We ran DFT-HSE06 on MnPd4Cu3Ni (space group Fmm2) and found that its theoretical E_gap is 0.00 eV.
We ran DFT-HSE06 on Ga₂LaNi₂Sc (space group P-3m1) and found that its theoretical E_gap is 0.00 eV.
We ran HSE12 on a (110) slab of Cu₈Fe (space group I4/mmm) (10.7 Å thick film) (remark: not the ground state) and found that its theoretical E_gap is 0.00 eV.
We ran DFT-r2SCAN on GaAl4N5 (space group I-4) and found that its theoretical E_gap is 3.96 eV.
When Ge₂Hf₂Mo (space group P4/mbm) is calculated with SCAN, the theoretical E_gap is 0.00 eV.
When a thin film exposing the (110) face of Ba₃Ga₂ (approximately 12 Å thick, with Eu on the outermost Ba sites) is calculated with DFT-HSE06, the theoretical E_gap is 0.00 eV.
We ran DFT-PBEsol on a (100) slab of B₂CNiRhY (space group I-4m2) (5.4 Å thick film) and found that its theoretical E_gap is 0.00 eV.
When a (11-20) slab of CNb₂Si (space group P6₃/mmc) (6.4 Å thick film) is calculated with DFT-HSE06, the theoretical E_gap is 0.00 eV.